DFT results

Formula & Space group & System & Theory & Remark & Result \\
\hline
La-Ga-Al compound LaGaAl$_{3}$ & No. 107 & - & DFT-r2SCAN & - & electronic density of states near the Fermi level (within about 0.2 eV) 0.494 states/eV per atom \\
MgPbS$_{2}$ (magnesium lead sulfide) & No. 166 & (11$\bar{2}$0) face, 5.8 Å film & N12 & doubtful: it includes the strain energy of another functional's geometry & specific surface energy 0.6 J m-2 \\
ScO$_{2}$ (scandium oxide) & No. 12 & - & DFT-PBEsol & - & ΔH$_{f}$ -3.0 eV/atom \\
Hf5Mo5Ge6 & P321 & Si substituting for Ge (next to 2 Ge, 5 Hf and 4 Mo), 1 in 12 & PET-OMAD-S (machine-learned potential) & - & ΔE$_{sub}$ -0.4 eV \\
Ta-Ag compound TaAg & No. 221 & - & DFT-r2SCAN & - & ΔH$_{mix}$ from the Im$\bar{3}$m end members Ta and Ag 637.3 meV atom⁻¹ \\
GePb$_{3}$S$_{8}$Se$_{2}$Sn$_{8}$Te$_{2}$ & No. 8 & - & DFT-PBEsol & doubtful: the cell and its end members may not have kept one structure & enthalpy of mixing ΔH$_{mix}$ from the Cm end members Pb$_{2}$Sn$_{4}$S$_{4}$TeSe and Ge$_{2}$Sn$_{4}$S$_{4}$TeSe 1.863 meV atom⁻¹ \\
Ir4Ni & I4/m & (100) surface, 6.0 Å film & DFT-r2SCAN & - & specific surface energy 3.4 J m-2 \\
Pd$_{5}$Se$_{4}$ (palladium selenide) & No. 14 & - & DFT-PBEsol & - & electronic density of states near the Fermi level (within about 0.4 eV) 0.433 states/eV per atom; arithmetic mean of the Voigt and Reuss shear moduli 28.94 GPa; aggregate Young's modulus Y (VRH) 80.44 GPa; Poisson's ratio (Voigt–Reuss–Hill average) 0.390; speed of sound (longitudinal, polycrystalline) 4.321 km/s; v$_{t}$ (polycrystal) 1.837 km/s \\
As$_{2}$BiY$_{3}$ & No. 164 & neutral Bi vacancy, 24-atom cell, from the pure elements & r2SCAN+SOC & doubtful: it includes the strain energy of another functional's geometry & formation energy E$_{f}$ 2.6 eV \\
In$_{6}$HgTe$_{4}$ (indium mercury telluride) & No. 2 & (110) face, 4.0 Å film & HSE12 & doubtful: this k-mesh is coarse for a metal & electron affinity χ 4.0 eV \\
Pt-Ni compound Pt$_{3}$Ni$_{5}$ & No. 65 & - & DFT-PBEsol & - & electronic density of states near the Fermi level (within about 0.4 eV) 1.536 states/eV per atom; spin polarisation near the Fermi level -40.91 %; maximum atom-resolved spin moment 0.660 μ_B \\
SrAu2Sn2 & P21/m & (010) surface, 4.6 Å film & DFT-HSE06 & - & electronic density of states near the Fermi level (within about 0.2 eV) 0.360 states/eV per atom \\